First-principles data

| Compound | Space group | Method | Calculated band gap E<sub>g</sub> [eV] |
|---|---|---|---|
| rhombohedral BaCa<sub>3</sub>Zr<sub>4</sub>O<sub>12</sub> | R3 | GW (G₀W₀@r2SCAN) | 6.27 |
| orthorhombic CsBr<sub>3</sub> | Pnma | r2SCAN+rVV10 | 2.43 |
| Ac2GaRhO6 | R-3 | HSE06 | 2.76 |
| orthorhombic LiCaAs | Pnma | HSE06 | 1.84 |
| orthorhombic Cs<sub>3</sub>PSe<sub>4</sub> | Pnma | HSE06 | 3.01 |
| tetragonal AuO<sub>2</sub> | P4<sub>2</sub>/mnm | PBEsol | 0.00 |
| hexagonal TaVN<sub>2</sub> | P-6 | PBEsol | 0.00 |
| Pt4SeS3 | P-4m2 | HSE06 | 1.57 |